First-principles data

Calculations on the reaction C4H12NSi* + H2 → C4H13NSi + H* at a full inhibitor layer of bis(dimethylamino)dimethylsilane (bound by SiMe2(NMe2)2 + H* → SiC4H12N* + C2H7N; 0.7 per nm²) on methylated a-SiO₂ (SiOCH model) with 2.8 Si-CH₃ and 1.4 OH per nm² (1.45 nm² cell, gas at 10 Pa) with transition-state theory on optB88-vdW//r²SCAN+rVV10 (remark: r2SCAN+rVV10 missed its lab check on layers' densities and losses; one patch of a glass that a learned potential made; the slab may have a lower form) yield a common logarithm of the net per-site reaction rate in s⁻¹ at 150 °C, competition from other reactions ignored of -28.0, a common logarithm of the net per-site reaction rate in s⁻¹ at 250 °C, competition from other reactions ignored of -22.2, a common logarithm of the net per-site reaction rate in s⁻¹ at 350 °C, competition from other reactions ignored of -18.3 and a common logarithm of the net per-site reaction rate in s⁻¹ at 450 °C, competition from other reactions ignored of -15.4. With transition-state theory on optB88-vdW//r²SCAN+rVV10, we obtain for the reaction Ru(tmm)(CO)3 → Ru(tmm)(CO)2* + CO (Ru(tmm)(CO)3 = tricarbonyl(trimethylenemethane)ruthenium) at a full inhibitor layer of acetic acid (bound by AcOH + OH* → C2H3O2* + H2O; 5.4 per nm²) on amorphous Al2O3 with 7.2 OH per nm² (1.11 nm² cell, gas at 10 Pa) (remark: not checked against measurements; a higher saddle may lie on the way; a surface atom is drawn up, over an unknown barrier; an unconfirmed saddle; one patch of a glass that a learned potential made; the reference layer relaxed to a lower form; the slab has a lower form; with estimated vibrations) a common logarithm of the net per-site reaction rate in s⁻¹ at 150 °C, competition from other reactions ignored of -28.3, a common logarithm of the net per-site reaction rate in s⁻¹ at 250 °C, competition from other reactions ignored of -22.9 and a common logarithm of the net per-site reaction rate in s⁻¹ at 350 °C, competition from other reactions ignored of -19.3. Calculations on the reaction N-H* + HfI4 → N-HfI3* + HI at a full inhibitor layer of acetic acid (bound by AcOH + NH2* → C2H3O2* + NH3; 4.3 per nm²) on amorphous Si3N4 with 4.3 NH2 and 4.3 NH per nm² (1.16 nm² cell, gas at 10 Pa) with transition-state theory on ωB97M-V//r²SCAN+rVV10 (remark: not checked against measurements; its edge-sharing tetrahedra may be unusually reactive; one patch of a glass that a learned potential made; the slab has a lower form; with estimated vibrations) yield a common logarithm of the net per-site reaction rate in s⁻¹ at 150 °C, competition from other reactions ignored of -7.0, a common logarithm of the net per-site reaction rate in s⁻¹ at 250 °C, competition from other reactions ignored of -3.2 and a common logarithm of the net per-site reaction rate in s⁻¹ at 350 °C, competition from other reactions ignored of -1.9. Calculations on the reaction HfCl4 → HfCl3* + Cl* on amorphous HfO₂ with 6.7 OH per 100 Å² of surface (1.19 nm² cell, gas at 10 Pa) with transition-state theory on rev-vdW-DF2//r²SCAN+rVV10 (remark: this method missed its lab check on sticking probabilities; one patch of a glass that a learned potential made; the product can fall back, so it assumes a further step that takes 1 s) yield a common logarithm of the net per-site reaction rate in s⁻¹ at 150 °C, competition from other reactions ignored of -3.0, a common logarithm of the net per-site reaction rate in s⁻¹ at 250 °C, competition from other reactions ignored of -2.4, a common logarithm of the net per-site reaction rate in s⁻¹ at 350 °C, competition from other reactions ignored of -2.0 and a common logarithm of the net per-site reaction rate in s⁻¹ at 450 °C, competition from other reactions ignored of -1.7. With transition-state theory on rev-vdW-DF2//r²SCAN+rVV10, we obtain for the reaction [C2H6N]* + HfCp2Cl2 → Cl* + [C2H6N]Hf(C5H5)2Cl (HfCp2Cl2 = dichlorobis(cyclopentadienyl)hafnium) at a full inhibitor layer of bis(dimethylamino)dimethylsilane (bound by SiMe2(NMe2)2 → SiC4H12N* + C2H6N*; 1.3 per nm²) on W(110) (clean surface) (1.48 nm² cell, gas at 10 Pa) (remark: not checked against measurements; from a constrained structure, not a true saddle; with estimated vibrations) a common logarithm of the net per-site reaction rate in s⁻¹ at 150 °C, competition from other reactions ignored of -19.0, a common logarithm of the net per-site reaction rate in s⁻¹ at 250 °C, competition from other reactions ignored of -15.8 and a common logarithm of the net per-site reaction rate in s⁻¹ at 350 °C, competition from other reactions ignored of -13.5. With transition-state theory on rev-vdW-DF2//r²SCAN+rVV10, we obtain for the reaction C6H17N2Si* + H2O → SiMe2(NMe2)2 + OH* at a full inhibitor layer of bis(dimethylamino)dimethylsilane (bound by SiMe2(NMe2)2 → SiC6H17N2* + ½ H2; 1.9 per nm²) on Ru(0001) (clean surface) (1.57 nm² cell, gas at 10 Pa) (remark: r2SCAN+rVV10 missed its lab check on layers' densities and losses; the loss may only thin the layer; the reference surface relaxed to a lower form) a common logarithm of the net per-site reaction rate in s⁻¹ at 150 °C, competition from other reactions ignored of -4.0, a common logarithm of the net per-site reaction rate in s⁻¹ at 250 °C, competition from other reactions ignored of -3.0, a common logarithm of the net per-site reaction rate in s⁻¹ at 350 °C, competition from other reactions ignored of -2.3 and a common logarithm of the net per-site reaction rate in s⁻¹ at 450 °C, competition from other reactions ignored of -1.8.